- BeSnSb2 (I-42d): r2SCAN+rVV10 K_0 54 GPa
- trigonal Ba3P2S8 (No. 164): DFT-r2SCAN calculated band-gap energy 2.38 eV
- MnF2 (Fm-3m), (110) surface: r2SCAN+U (remark: perhaps lowered by a distortion) γ_surf 0.62 J m⁻²
- α-TeO2: AFQMC on cohesion (with the RPA's size correction) AFQMC cohesive energy 3.66 eV atom⁻¹, proportion of the cohesion energy arising from correlation effects 69 % [experimental value: cohesive energy = 3.57 eV per atom (heats of formation)]
- tetragonal BaTe3 (No. 113): DFT-HSE06 calculated band-gap energy 1.52 eV
- Sr2FeAl3O8 (P21), (011) surface: DFT-r2SCAN γ_surf 1.28 J m⁻²
- monoclinic Zr4HfC4 (No. 12), (201) surface plane: DFT-r2SCAN γ_surf 2.25 J m⁻²
- hexagonal Ba3As2P (No. 189): DFT-HSE06 calculated band-gap energy 0.99 eV